{"compound": "C8H10INO", "space_group": "P-1", "method": "evGW@r²SCAN", "calculated smallest direct gap [eV]": 5.767}
{"compound": "Mg7S2Se2Te3", "space_group": "R3m", "system": "-0.75% biaxial strain parallel to (11-20)", "method": "hybrid DFT (HSE06)", "calculated smallest direct gap [eV]": 2.349, "total energy per atom referenced to zero strain [meV per atom]": 0.785, "avg. in-plane stress (+ = tension) [GPa]": -0.578}